DFT results

Q: What does r2SCAN give for Pd migration by the interstitial mechanism in Ta (P42/mnm)?
A: The Bader charge of Pd in the lowest-energy configuration is -1.43 e, the μ(Pd) in the lowest-energy state is 0 Bohr magnetons, the ground-state relaxation volume is 19.6 Å³ and the shortest Pd-Ta distance in the lowest-energy state is 2.41 angstrom.

Q: What does r2SCAN give for Pd hopping between interstitial positions in Mo$_{3}$Si (trimolybdenum silicide) (Pm$\bar{3}$n)?
A: The Q$_{B}$(Pd, TS) from Bader charge analysis is -1.32 e, the m_Pd at the TS is 0 Bohr magnetons, the relaxation volume at the saddle point is 25.4 Å³, the d$_{min}$(Pd-Si) at the TS is 2.04 angstrom and the d$_{min}$(Pd-Mo) at the TS is 2.32 angstrom.

Task: estimate the r2SCAN result for a Pd-for-N substitution in N$_{3}$Ta$_{4}$ (I4/mmm) (defect rock-salt structure with ordered vacancies, lowest of the crystallographically distinct sites).
Answer: net Bader charge of palladium -1.47 e, Pd magnetic moment 0 Bohr magnetons, defect relaxation volume 15.6 Å³, nearest Pd–Ta separation 2.42 angstrom and nearest Pd–N separation 3.10 angstrom

Task: estimate the r2SCAN result for a Pd-for-Ti substitution in N$_{2}$TaTi (I4$_{1}$/amd) (ordered alloy).
Answer: net Bader charge of palladium 0.14 e, Pd magnetic moment 0 Bohr magnetons, defect relaxation volume 6.6 Å³ and nearest Pd–N separation 2.02 angstrom

Q: What does r2SCAN give for vacancy-assisted Pd migration in ZrC (zirconium monocarbide) (Fm$\bar{3}$m) (occupying the Zr lattice site, associated with a missing Zr atom)?
A: The Bader charge of Pd in the lowest-energy configuration is -0.13 e, the μ(Pd) in the lowest-energy state is 0 Bohr magnetons, the ground-state relaxation volume is -6.3 Å³ and the shortest Pd-C distance in the lowest-energy state is 2.25 angstrom.

Q: What does r2SCAN give for Pd hopping between interstitial positions in Ni$_{3}$Si (trinickel silicide) (Pm$\bar{3}$m)?
A: The Q$_{B}$(Pd, TS) from Bader charge analysis is -1.01 e, the m_Pd at the TS is 0.09 Bohr magnetons, the relaxation volume at the saddle point is 27.5 Å³, the d$_{min}$(Pd-Ni) at the TS is 2.21 angstrom and the d$_{min}$(Pd-Si) at the TS is 2.23 angstrom.

Task: estimate the r2SCAN result for a Pd-for-Ru substitution in RuTi (Pm$\bar{3}$m).
Answer: net Bader charge of palladium -1.34 e, Pd magnetic moment 0 Bohr magnetons, defect relaxation volume 1.5 Å³, nearest Pd–Ti separation 2.70 angstrom and nearest Pd–Ru separation 3.06 angstrom

Q: What does r2SCAN give for an Pd atom inserted into amorphous W$_{64}$B$_{20}$N$_{16}$ (seeded in the largest open-volume sites and relaxed, site-averaged) (remark: a learned potential made the glass)?
A: The atoms-in-molecules (AIM) charge on Pd in its relaxed site is -0.57 e, the V$_{B}$(Pd), relaxed site is 15.9 Å³, the Pd magnetic moment at the energy minimum is 0 Bohr magnetons and the nearest-neighbour distance from Pd at its equilibrium position is 2.21 angstrom.